LiBeN (P21/c) was studied in r2SCAN, where its bulk modulus equals 99 GPa.

Rh2Ge (Pnma) (temperature: 300) was studied in Boltzmann equation in r²SCAN (remark: without scattering by electrons; metallic, and in good metals electrons carry most of the heat; the lattice part leaves out scattering by electrons, so may be too high), where its mean lattice thermal conductivity at 300 K by the Boltzmann equation in r2SCAN equals 3.85 W/(m K), its lattice thermal conductivity in its worst direction at 300 K by the Boltzmann equation in r2SCAN equals 3.59 W/(m K) and its ratio of the best direction's lattice thermal conductivity to the worst's at 300 K by the Boltzmann equation in r2SCAN equals 1.21.